When a Zn atom (bonded to 4 O at 1.91 to 2.01 Å) in amorphous oxide with a metal composition of In:Ga:Zn = 2:1:2 (quenched sample no. 7, free of defects) is calculated with HSE06 on r2SCAN geometries (remark: such values missed their lab check; a learned potential made the glass), the ⁶⁷Zn quadrupole coupling C_Q (eQV_zz/h) is 12.4 MHz.
We ran r2SCAN on the point defect Clᵢ in c-AsB (charge state +1) (remark: rough, as an atom is too loosely held to be harmonic) and found that its spring constant for stretching between chlorine and the closest boron atom is 15.4 eV/Å², its spring constant for stretching between chlorine and the closest arsenic atom is 17.1 eV/Å², its bond-stretching force constant between chlorine and its 2nd closest boron atom is 3.6 eV/Å² and its bond-stretching force constant between chlorine and its 2nd closest arsenic atom is 6.5 eV/Å².
When the point defect Li_Ti in CTi (Fm-3m) (rich limits from the elemental reference phases or the onset of spontaneous vacancy formation, neglecting secondary compound phases) is calculated with r2SCAN (remark: not checked against measurements), the dissolution energy of Li from bulk Li (Ti-rich) is 4.74 eV and the dissolution energy of Li from bulk Li (C-rich) is 3.93 eV.
When the point defect Ce_In in GaInO₄Zn (R3m) (ordered host, defect in charge state +1) is calculated with PBEsol (partly with r2SCAN force constants) + T-matrix (remark: not checked against measurements; the defect's scattering is probably a little low; a charged defect's resonance can depend on the cell's size; the real, disordered material conducts heat much less well), the frequency of the lowest phonon-scattering resonance, sharp or broad, determined from scattering phase shifts is 2.3 THz.
We ran r2SCAN on HSE06 geometries on the N_O-Ca_Zr associate in monoclinic O₂Zr (charge +2, spin 1/2, on the O site with 3 Zr at a mean 2.09 Å, about C1 symmetry, nucleus: Zr with 7 O at 2.03 to 2.27 Å and 1 N at 2.58 Å, 2.58 Å from the atom with the most spin) (remark: the isotropic part lacks core polarization; in a test radical the isotropic part was over 25% off the all-electron value) and found that its anisotropic component (A∥ − A_iso)/2 of the ⁹¹Zr hyperfine tensor is -1.26 MHz.
When an O atom (bonded to 1 Ga and 3 Zn; 2.95 Å from the defect) at an O vacancy holding one H (charge -1; as H on metal; the missing O was bonded to 2 Ga and 1 Zn; nearest metals Ga at 1.5 Å, Ga at 1.6 Å, Zn at 2.0 Å, Ga at 3.5 Å and Zn at 3.5 Å) in amorphous oxide with a metal composition of In:Ga:Zn = 1:3:2 is calculated with LAK on r2SCAN geometries (remark: such values missed their lab check; a learned potential made the glass; metals trap two of the electrons, and in HSE06 such forms are almost never as stable as charge +1; the sign means little, as η is near 1), the C_Q(¹⁷O) is 3.23 MHz.
When an N atom (bonded to 2 C and Sn; one of 2 alike) of intact adsorbed Sn(NMe2)4 on dried amorphous SiO2, with strained, exposed Si and 1.4 free OH per nm² (coverage 0.69 per nm²) is calculated with r2SCAN ΔSCF on r2SCAN+rVV10 geometries (remark: its lab check passed, but had no case like this; one small patch, and a learned potential made the glass; the surface is metastable, as it has a lower form), the N 1s core-level binding energy (CLBE, from the surface's pre-adsorption vacuum level, aligned to one measured peak) is 404.33 eV.
We ran CCSD(T)//ωB97X-D3(BJ) on the gas-phase dissociative electron attachment e⁻ + FeCpCl → FeCl + Cp⁻ (remark: not checked against measurements; a ground state's spin is unsure) and found that its thermochemical threshold at 0 K is 2.21 eV.
We ran transition-state theory with Eckart tunneling on ωB97M-V//ωB97X-D3(BJ) on the gas-phase ligand exchange Ru(MeCp)2 + Al(CH3)3 → Ru(MeCp)(CH3) + Al(MeCp)(CH3)2 (remark: not checked against measurements; in ωB97M-V at 300 °C it's limited by the products' separation, so only an upper bound; one step's saddle wasn't found in DFT) and found that its log10 per-collision reaction probability (HPL, 100 °C) is -39.7, its log10 per-collision reaction probability (HPL, 200 °C) is -30.8, its log10 per-collision reaction probability (HPL, 300 °C) is -25.0 and its log10 per-collision reaction probability (HPL, 400 °C) is -20.9.
We ran harmonic transition-state theory on r2SCAN+rVV10//rev-vdW-DF2 on hydrogen transfer to the surface (SiH₃N(CH₃)₂* → SiH₂N(CH₃)₂* + H*) on Si-terminated C54-TiSi₂(111) with an initial Br adatom density of 8.8 nm⁻² (supercell area of 1.36 nm²) (remark: the same calculation in rev-vdW-DF2 missed its lab check on clean surfaces' barriers; the surface itself rearranges; an adsorbed state may be short-lived; it may split as it lands; the layer has a lower arrangement that the search missed; the search may have missed a lower arrangement of the layer; may include a further rebuilding of the surface; the layer is metastable; may be too fast, as any rise to the separated fragments isn't counted) and found that its lg(k_fwd/s⁻¹) at 200 °C is -4.4, its lg(k_fwd/s⁻¹) at 300 °C is -1.6 and its lg(k_fwd/s⁻¹) at 400 °C is 0.4.
We ran HSE06 on the point defect Cd_Ge in quartz-type GeO₂ (chemical potentials referenced to the elemental phases) (remark: not converged with the cell's size; not checked against measurements) and found that its formation energy in the +4 charge state with the Fermi level at the valence band maximum is 0.97 eV and its formation energy in the +3 charge state with the Fermi level at the valence band maximum is 1.59 eV.
When gaseous NCO (name: the neutral radical of the isocyanato ligand) is calculated with binary-encounter-Bethe (BEB) theory on G0W0 levels//ωB97X-D3(BJ) (remark: this method missed its lab check), the peak value of the total electron ionisation cross-section Q_ion is 4.41 Å².
We ran PBEsol on HSE06 geometries on the Si_Hf-Lu_Hf associate in monoclinic HfO₂ (charge 0, spin 1/2, about C1 symmetry, nucleus: Hf with 7 O at 2.05 to 2.23 Å, 2.16 Å from the atom with the most spin) (remark: a lower, rearranged state exists) and found that its net spin within the atom's Voronoi cell is -0.003 electrons.
When Ruᵢ migration in anatase O₂Ti (path: the lowest for long-range travel, charge +4) is calculated with PBEsol (remark: a rival form or path lies close; the supercell may bias an open shell's anisotropy; not checked against measurements), the lowest eigenvalue of the saddle-point elastic dipole tensor relative to the orientation-averaged ground state (positive for lattice expansion) is -9.9 eV, the intermediate principal value of the saddle-point elastic dipole tensor relative to the orientation-averaged ground state (positive = expansive) is -4.0 eV and the largest eigenvalue of ΔPij = Pij(saddle) − ⟨Pij(ground state)⟩ averaged over orientations (positive for lattice expansion) is 2.8 eV.
We ran ωB97M-V/C-PCM//B3LYP-D4 on the H₃PO₄-promoted aqueous-phase hydrolysis of the Si-Ge linkage in the Si(GeH₃)₃-GeH₃ cluster representing SiGe (direct mechanism with no adduct intermediate, 3 additional explicit waters, etchant concentration 1 mol/L) (remark: this method missed its lab check; the change with temperature is unreliable; rough, as its top isn't a saddle; ωB97M-V's barriers for Ge and SiGe are far above those from measured etch rates) and found that its log₁₀(k_TST/s⁻¹) per bond (80 °C, [etchant] = 1 M) is -10.9 and its log₁₀(k_TST/s⁻¹) per bond (160 °C, [etchant] = 1 M) is -8.4.
We ran one-shot HSE06 on r2SCAN+rVV10 orbitals and geometries on an unsupported (101) nanosheet comprising 6 cationic layers of t-ZrO₂ (P42/nmc) (indexed on a 3.6 × 3.6 × 5.2 Å cell, bare, doped with 1 Ta for Zr and 1 N for O per 45 Å² cell, dopants in the middle layers) (remark: not checked against measurements; the k-mesh can miss a band edge) and found that its ionisation energy on the higher-vacuum-level side is 7.81 eV, its ionization energy (IE) on the side with the lower vacuum energy is 7.71 eV, its electron affinity of the surface with the higher vacuum level is 2.55 eV, its electron affinity (EA) on the lower-vacuum-level side is 2.45 eV and its theoretical band-gap energy (counting any surface states) is 5.27 eV.
When the aqueous cleavage of the Si-Ge bond of SiH2(GeH3)-GeH3 (a cluster model of SiGe) by HF with H3O⁺ (3 further explicit waters, etchant at 1 mol/L, its parts already together, associative path) is calculated with B3LYP-D4/C-PCM (remark: this method missed its lab check; ωB97M-V's barriers for Ge and SiGe are far above those from measured etch rates), the ΔG(lower → upper point) at T = 25 °C using the barrier-determining pair from ωB97M-V is 142.4 kJ/mol.
We ran RPBE//r2SCAN+rVV10 on the etch step *NH2 + *NH → *N + NH3(g) (NH3 forming from NH2 and a neighbouring NH; once the site has reacted with 3 HCl) on clean TiN(100) (1.16 nm² supercell) (remark: not checked against measurements; other bonds change too; the initial surface may have a lower form; the reference surface relaxed to a lower form) and found that its reaction energy to the separated products is -0.50 eV.
We ran r2SCAN on interstitial In in amorphous Zr₂Al₂O₇ (midgap Fermi level) (remark: not checked against measurements; a learned potential made the glass) and found that its stable charge state q is 3 e.
We ran PBEsol on r2SCAN geometries on the point defect Hf_Mo in MoP (P-6m2) (rich limits from the elemental reference phases or the onset of spontaneous vacancy formation, neglecting secondary compound phases) (remark: not checked against measurements) and found that its dissolution energy of Hf from bulk Hf (Mo-rich) is -0.54 eV and its dissolution energy of Hf from bulk Hf (P-rich) is -2.07 eV.
We ran harmonic transition-state theory on RPBE//rev-vdW-DF2 on the decomposition of surface-bound CH₃OH to surface-bound CH₃O and H on Ru(0001) with 9.8 coadsorbed CO per nm² (supercell area of 1.02 nm²) (remark: the barrier may be too high, as the path starts above the reactants' lowest state) and found that its lg(k_fwd/s⁻¹) at 200 °C is 3.2, its lg(k_fwd/s⁻¹) at 300 °C is 4.9, its lg(k_fwd/s⁻¹) at 400 °C is 6.1 and its log₁₀(k_−1/s⁻¹), reverse step, per site with θ = 1 for each reacting adsorbate, T = 300 °C is 2.6.
When the Fᵢ-F_C associate in 4H-CSi (at the k site of C, total magnetic moment 1 μ_B for q = +1 and 0 μ_B for q = 0) is calculated with DD-r2SCAN (remark: such values missed their lab check), the Franck–Condon relaxation energy in charge state +1 after a vertical transition from charge state 0 is 0.15 eV, the dimensionless Huang–Rhys coupling constant S for the defect relaxing in charge state +1 from its charge 0 geometry is 2.0, the effective vibrational quantum ħΩ at charge +1 along the generalized coordinate Q between charge states +1 and 0 is 49 meV, the Franck–Condon relaxation energy in charge state 0 after a vertical transition from charge state +1 is 0.15 eV, the dimensionless Huang–Rhys coupling constant S for the defect relaxing in charge state 0 from its charge +1 geometry is 2.0 and the effective vibrational quantum ħΩ at charge 0 along the generalized coordinate Q between charge states +1 and 0 is 47 meV.
When the point defect Nᵢ in AsGa (charge 0, C2v symmetry, local vibrational mode: the highest of 3, mainly a stretch of As-N) is calculated with r2SCAN, the wave number within the harmonic approximation is 769 1/cm, the harmonic frequency calculated in the 64-atom host supercell with one k-point is 764 1/cm and the harmonic frequency ω with nitrogen-15 substituted for the defect's nitrogen-14 atom is 746 1/cm.
We ran optB88-vdW//rev-vdW-DF2 on the reaction CH3NH* → CH3* + NH* on Al-terminated D023-ZrAl3(110) (remark: not checked against measurements) and found that its reaction energy with each species adsorbed separately is -0.30 eV.